Calculated properties

crystal; symmetry; case; theory; remark; result
Ir(100) with adsorbed CHCHCHCHCHCH; -; -; r²SCAN+rVV10//rev-vdW-DF2; the same calculation in rev-vdW-DF2 missed its lab check; E_f (vs. CH4(g), H2(g)) 3.88 eV
near-interface V_O in a HfO2/SiO2/Si(110) heterostructure; -; 1.9 Å into the amorphous SiO2 from interface 1, the upper (110) face of Si against SiO2, at a site bonded to 2 Si, Fermi level at the VBM of Si, against O2 molecules; HISS; "one site in one model; the defect moves or rebonds away from this site; not converged with the cell's size; not checked against measurements"; E_f (q = +2) 5.21 eV
C_Si near the SiO2/4H-SiC heterointerface, model 3 with both polar faces; -; 3.8 Å into the 4H-SiC from interface 2, the C face, (000-1), of 4H-SiC against SiO2, at a site bonded to 4 C, Fermi level at the VBM of 4H-SiC, against graphite and Si; DFT-r2SCAN; "one site in one model; not checked against measurements"; E_f (q = 0) 3.99 eV
Si on Hf's site near the interface of HfO2 on Si(001); -; 3.6 Å into the amorphous HfO2 from interface 1, the upper (001) face of Si against HfO2, at a site bonded to 8 O, Fermi level at the VBM of Si, against Si and hcp Hf; HISS; "one site in one model; includes a wider rearrangement of the stack; not converged with the cell's size; a hybrid's energy for a metal is a doubtful reference; not checked against measurements"; E_f (q = 0) 1.38 eV
NH2NH adsorbed on Ru(10-15) precovered with 8.9 NH per nm²; -; 1.35 nm² cell; r²SCAN+rVV10//rev-vdW-DF2; the same calculation in rev-vdW-DF2 missed its lab check on clean surfaces; "E_f (vs. NH3(g), H2(g)) 1.19 eV; weakening of adsorption relative to the clean surface (positive if weaker) 1.25 eV"
SiH3SiHSiH3 adsorbate on Mo5Si3(110), Si-terminated; -; -; RPBE//rev-vdW-DF2; the same calculation in rev-vdW-DF2 missed its lab check; E_f (vs. SiH4(g), H2(g)) -0.45 eV
Ir(CO)2 on IrSi(011) (axes b < a < c), Si termination, precovered with 15.3 Si per nm²; -; A = 1.57 nm²; RPBE//rev-vdW-DF2; "the same calculation in rev-vdW-DF2 missed its lab check on clean surfaces; the surface itself rearranges; the layer rearranges into a lower form than its reference; an adsorbed state may be short-lived; the layer is metastable"; "formation energy relative to Ir(s), CH4(g), H2O(g) and H2(g) 2.37 eV; weakening of adsorption relative to the clean surface (positive if weaker) -0.34 eV"
interstitial H near the interface of SiO2 on Si0.5Ge0.5(001) strained to Si; -; 0.4 Å into the amorphous SiO2 from interface 2, bonded to 1 Si at charge +1, bonded to 1 Si at charge -1, Fermi level at the VBM of Si0.5Ge0.5, against H2 molecules; DFT-HSE06; "one site in one model; its rebonding leaves an atom further out short of a bond; not checked against measurements"; E_f (q = 0) 1.34 eV
CHCCHCHC adsorbed on Al/Cu-terminated η2-CuAl (001) (b < c < a axis convention); -; -; optB88-vdW//rev-vdW-DF2; the same calculation in rev-vdW-DF2 missed its lab check; E_f (vs. CH4(g), H2(g)) 6.45 eV
cyclic CH2CH2CH2CH2CH2CH adsorbed on the Rh(100) surface; -; -; RPBE//rev-vdW-DF2; the same calculation in rev-vdW-DF2 missed its lab check; E_f (vs. CH4(g), H2(g)) 5.79 eV
Al(CH3)2_ad on the mixed Al–Ni termination of NiAl(110) already covered by Ni adatoms at an areal density of 22.4 nm⁻²; -; A = 0.94 nm²; RPBE//rev-vdW-DF2; "the same calculation in rev-vdW-DF2 missed its lab check on clean surfaces; an adsorbed state may be short-lived"; "E_form (ref. Al(s), CH4(g), H2(g)) 0.16 eV; weakening of adsorption relative to the clean surface (positive if weaker) -0.66 eV"
interstitial-type In defect near the boundary of non-crystalline Al2O3 on non-crystalline InGaZn4O7; -; 4.6 Å into the amorphous Al2O3 from interface 1, bonded to 5 O at charge +3, bonded to 1 Al + 3 O at charge +1, Fermi level at the VBM of amorphous InGaZn4O7, against tetragonal In; DFT-HSE06; "one site in one model; not converged with the cell's size; a hybrid's energy for a metal is a doubtful reference; not checked against measurements"; E_f (q = +2) -2.91 eV
SiH3SiH2SiH2* on Si-terminated tetragonal MoSi2(112) with F* preadsorbed at 14.5 nm⁻²; -; A = 1.24 nm²; optB88-vdW//rev-vdW-DF2; "the same calculation in rev-vdW-DF2 missed its lab check on clean surfaces; the surface itself rearranges; the layer rearranges into a higher form than its reference, and a lower one may exist; the layer has a lower arrangement that the search missed; may include a further rebuilding of the surface"; "E_f (vs. SiH4(g), H2(g)) -0.12 eV; weakening of adsorption relative to the clean surface (positive if weaker) 0.94 eV"
interstitial-type O defect near the boundary of non-crystalline HfO2 on non-crystalline InGaZnO4; -; site in a-InGaZnO4 at 4.5 Å from interface no. 2, bound to 2 O in the +2 state and to 1 In plus 2 Zn in the -2 state, Fermi energy at the a-InGaZnO4 valence band edge, vs. O2 molecules; DFT-HSE06; "one site in one model; not checked against measurements"; E_f (q = 0) 1.42 eV
SiH3SiHSiH3 adsorbed on Si-terminated CoSi2(111) precovered with 2.7 Me-amd per nm²; -; 1.49 nm² cell, Me-amd: N,N'-dimethylacetamidinate; rev-vdW-DF2; "this method missed its lab check on clean surfaces; the layer has a lower arrangement that the search missed"; E_f (vs. SiH4(g), H2(g)) -0.43 eV
near-interface H interstitial in SiO2/Si(111); -; 2.0 Å into amorphous SiO2 from interface 1, bonded to 1 O at charge +1 and to 1 Si at charge -1, EF at the Si VBM, H2 molecule reference; DFT-HSE06; "one site in one model; not checked against measurements"; E_f (q = +1) 0.58 eV
an O vacancy near the interface of amorphous HfO2 on amorphous Al2O3; -; 3.0 Å into the amorphous Al2O3 from interface 1, at a site bonded to 3 Al, Fermi level at the VBM of amorphous HfO2, against O2 molecules; DFT-r2SCAN; "one site in one model; a lower structure may be missing; not checked against measurements"; E_f (q = +2) -0.44 eV
BH2 adsorbed on I-precovered Mo(110) with 6.2 I atoms per nm²; -; A = 1.12 nm²; rev-vdW-DF2; this method missed its lab check on clean surfaces; "E_f (vs. BH3(g), H2(g)) -1.77 eV; weakening of adsorption relative to the clean surface (positive if weaker) 0.70 eV"
SiH2Cl on N(CH3)2-covered, Si-terminated NbSi2(10-12) (N(CH3)2 coverage 3.9 nm⁻²); -; A = 1.53 nm²; r²SCAN+rVV10//rev-vdW-DF2; the same calculation in rev-vdW-DF2 missed its lab check on clean surfaces; "formation energy w.r.t. SiH4(g) + HCl(g) + H2(g) -1.59 eV; weakening of adsorption relative to the clean surface (positive if weaker) 0.26 eV"
ScAl; Pm-3m; neutral Al vacancy; PBEsol on r²SCAN geometries; not checked against measurements; E_f (bulk Al reference) 1.51 eV
interstitial O in amorphous In2O3; -; at a site where it rests at charge 0 as a peroxide ion, with O bonded to In at 2.21 Å, In at 2.42 Å, and O bonded to In at 2.25 Å, In at 2.32 Å, In at 2.56 Å, Fermi level at the conduction band minimum, against ½O2; DD-PBE0; "a learned potential made the glass; not checked against measurements, and a related check on crystals missed; a single hole may be bound too weakly; one site in one model"; E_f (q = -1) -0.03 eV
Hf on Si's site near the interface of Hf0.5Zr0.5O2/SiO2 on Si(001); -; 1.5 Å into the amorphous SiO2 from interface 2, the first interface of SiO2 with Hf0.5Zr0.5O2, at a site bonded to 4 O, Fermi level at the VBM of Si, against hcp Hf and Si; HISS; "one site in one model; a hybrid's energy for a metal is a doubtful reference; not checked against measurements"; E_f (q = 0) -0.93 eV
Zr(N(CH3)2)3 adsorbed on Al-terminated D023-ZrAl3(110); -; -; RPBE//rev-vdW-DF2; the same calculation in rev-vdW-DF2 missed its lab check; formation energy relative to Zr(s), CH4(g), NH3(g) and H2(g) 4.87 eV
self-trapped holes (a peroxide at charge +2) in amorphous Ga-Zn oxide (Ga:Zn = 1:1); -; on atoms within a few Å of an O site at the VBM, initially bonded to Ga (1.85 Å), Zn (1.92 Å) and Zn (2.04 Å), EF at the CBM, relative to the pristine film; DFT-HSE06; "a learned potential made the glass; not checked against measurements, and a related check on crystals missed; one site in one model"; E_f (q = +2) 4.14 eV
near-interfacial N_i defect in a SiO2/Si3N4 stack; -; 1.1 Å into the amorphous SiO2 from interface 2, bonded to 1 N + 1 Si at charge +1, bonded to 3 Si at charge -3, Fermi level at the VBM of amorphous Si3N4, against N2 molecules; HISS; "one site in one model; not checked against measurements"; "E_f (q = 0) 3.57 eV; E_f (q = -1) 4.52 eV"
Ga on As's site near the interface of Al2O3 on As-terminated GaAs(001); -; 6.5 Å into the GaAs from interface 2, the lower As-terminated (001) face of GaAs against Al2O3, at a site bonded to 4 Ga, Fermi level at the VBM of GaAs, against α-Ga and grey As; HISS; "one site in one model; a hybrid's energy for a metal is a doubtful reference; not checked against measurements"; "E_f (q = -1) 3.27 eV; E_f (q = -2) 4.23 eV"
SiH2CH3 adsorbed on Si-terminated PtSi(011) (axes b < a < c) precovered with 4.4 PF3 per nm²; -; A = 1.58 nm²; r²SCAN+rVV10//rev-vdW-DF2; "the same calculation in rev-vdW-DF2 missed its lab check on clean surfaces; the layer rearranges into a lower form than its reference; the search may have missed a lower arrangement of the layer"; "formation energy w.r.t. CH4(g) + SiH4(g) + H2(g) -0.10 eV; weakening of adsorption relative to the clean surface (positive if weaker) 0.82 eV"
Ni(CH3)Cl adsorbed on Al-terminated Ni2Al3(10-11); -; -; optB88-vdW//rev-vdW-DF2; the same calculation in rev-vdW-DF2 missed its lab check; formation energy relative to Ni(s), CH4(g), HCl(g) and H2(g) -2.23 eV
atomic H adsorbed on Al/Sc-terminated Al3Sc(111) precovered with 2.5 Me-amd per nm²; -; 2.03 nm² cell, Me-amd: N,N'-dimethylacetamidinate; r²SCAN+rVV10//rev-vdW-DF2; the same calculation in rev-vdW-DF2 missed its lab check on clean surfaces; formation energy relative to H2(g) -0.43 eV
C2 adsorbate on the CoAl(110) slab with mixed Al–Co termination and a pre-existing Al adlayer of 14.3 atoms/nm²; -; A = 0.91 nm²; r²SCAN+rVV10//rev-vdW-DF2; "the same calculation in rev-vdW-DF2 missed its lab check on clean surfaces; an adsorbed state may be short-lived; the slab's lower magnetic state isn't used"; E_f (vs. CH4(g), H2(g)) 4.13 eV
SiBr2Cl adsorbed on Si-terminated Mo3Si(110) precovered with 11.8 O per nm²; -; 1.35 nm² cell; RPBE//rev-vdW-DF2; "the same calculation in rev-vdW-DF2 missed its lab check on clean surfaces; the surface itself rearranges; the layer rearranges into a higher form than its reference, and a lower one may exist; the layer has a lower arrangement that the search missed"; "formation energy referenced to gas-phase HCl, SiH4, HBr and H2 -1.62 eV; weakening of adsorption relative to the clean surface (positive if weaker) 1.06 eV"
H/NiSi2(111) (adatom, Si-terminated surface, preadsorbed Cl at 8.7 nm⁻²); -; A = 1.15 nm²; rev-vdW-DF2; "this method missed its lab check on clean surfaces; the surface itself rearranges"; "formation energy relative to H2(g) -0.04 eV; weakening of adsorption relative to the clean surface (positive if weaker) 0.24 eV"